| Formula | Space group | System | Functional | Remark | Energy of substitution [eV] |
|---|---|---|---|---|---|
| MnRu4Ge3 | I4/mmm | Sb substituting for Ge (14-fold site), 1 in 12 | r²SCAN | doubtful: it includes the strain energy of another functional's geometry | 0.98 |
| MgCr3VS8 | R3m | Sn substituting for Cr, 1 in 6 | HSE | doubtful: it includes the strain energy of another functional's geometry | 0.78 |
| tetragonal AlSiTa₄ | I422 | W replacing Ta (WTa), 1 in 16 | PET-OMAD-S (machine-learned potential) | - | 0.54 |
| monoclinic ordered W₀.₂₅Mo₀.₇₅P₁.₅As₀.₅ | Cm | Ge replacing P (GeP) (site 2 of 6), 1 in 18 | r²SCAN | - | 1.08 |
| Mg3Y3Rh2Zn | P31m | Ti substituting for Y, 1 in 9 | PET-OMat-S (machine-learned potential) | - | 1.21 |
| hexagonal CCrGaTa | P6̄m2 | Zr replacing Ta (ZrTa), 1 in 8 | GGA-PBEsol | - | -0.18 |
| trigonal Ba₃LiO₉Ta₂ | P3̄m1 | Ru replacing Ta (RuTa), 1 in 6 | r2SCAN+SOC | doubtful: it includes the strain energy of another functional's geometry | 5.60 |
| orthorhombic CoSiZr | Pnma | Ga replacing Si (GaSi), 1 in 8 | SG4 | - | 1.22 |
| rhombohedral B₂K₂O₆Zr | R3̄m | Ca replacing K (CaK), 1 in 8 | r²SCAN | - | 0.63 |
| orthorhombic Sc₃Te₄ | Pbam | Br replacing Te (BrTe) (4-fold site), 1 in 16 | OFR2 | doubtful: it includes the strain energy of another functional's geometry | -0.33 |
| monoclinic C₈MoNb₂Ta₅ | C2/m | vanadium replacing Nb, 1 in 4 | HSE | doubtful: it includes the strain energy of another functional's geometry | 0.58 |
| tetragonal AlGaS₄Sr | P4/nbm | Hg replacing Al (HgAl), 1 in 4 | r2SCAN+rVV10 | - | 4.70 |
| α-tellurium(IV) oxide | P4₁2₁2 | Mn replacing Te (MnTe), 1 in 16 | r²SCAN | doubtful | -1.18 |
| tetragonal CoHfIn₅ | P4/mmm | Al replacing In (AlIn) (12-fold site), 1 in 20 | rMS-RPBEl | doubtful: it includes the strain energy of another functional's geometry | -0.13 |
| monoclinic hafnium triselenide | P2₁/m | W replacing Se (WSe) (site 1 of 3), 1 in 24 | rev-vdW-DF2 | doubtful: it includes the strain energy of another functional's geometry | 1.74 |
| monoclinic Pd₃PtTe₈ | C2/m | Br replacing Te (BrTe) (site 2 of 3), 1 in 24 | HSE | - | 0.25 |
| hexagonal Ge₃Hf₃Zr₂ | P6₃/mcm | Ti replacing Zr (TiZr), 1 in 8 | r2SCAN+SOC | doubtful: it includes the strain energy of another functional's geometry | -0.04 |
| tetragonal BaGa₂Pt₂ | I4/mmm | K replacing Ba (KBa), 1 in 5 | r2SCAN+SOC | doubtful: it includes the strain energy of another functional's geometry | 1.74 |
| trigonal C₂Ga₂MnV₃ | P3m1 | Cr replacing Mn (Cr_Mn), 1 in 4 | GGA-PBEsol | - | 0.06 |
| monoclinic Al₃As₆BGa₂ | Pm | In replacing Ga (InGa) (site 2 of 2), 1 in 4 | HSE | doubtful: it includes the strain energy of another functional's geometry | 0.50 |
| trigonal Au₃Pt₂Y₃ | P31m | Gd replacing Y (GdY), 1 in 9 | SevenNet-0 (machine-learned potential) | - | 0.07 |
| hexagonal Ge₃Ir₂Ti₃ | P6̄2m | Al replacing Ge (AlGe), 1 in 9 | r²SCAN | - | -0.03 |
| tetragonal Hf₂IrMn | P4/mmm | Co replacing Ir (CoIr), 1 in 8 | GGA-PBEsol | - | 1.08 |
| Ca2Al2O5 | Ima2 | S substituting for O (site 3 of 3), 1 in 20 | SevenNet-l3i5 (machine-learned potential) | - | 3.63 |